Calculated properties

Q: What does LAK give for CoNiAl2 (P4/mmm)?
A: The total magnetic moment per atom is 0.22 μB/atom.

Q: What does PW91 give for matlockite-type LaOCl (remark: doubtful)?
A: The orientationally averaged effective hole mass (harmonic average) is 1.056 m_0.

Q: What does LDA give for NiPt (Pm-3m)?
A: The mean atomic volume is 12.5 Å³ per atom.

Task: estimate the r2SCAN result for Zn3Sn (I4/mmm).
Answer: electronic DOS in a window of about ±0.2 eV centered on the Fermi energy 0.320 states/eV per atom and ⟨vF⟩ 14.69 10⁵ m/s